Calculated properties

| Formula | Symmetry | Case | Functional | E_rel (reference: Amm2 ordering, 54% unlike pairs) [meV atom⁻¹] |
|---|---|---|---|---|
| Mg3Cd5Te8 | Amm2 | Amm2 order with 38% unlike pairs | LDA | -0.632 |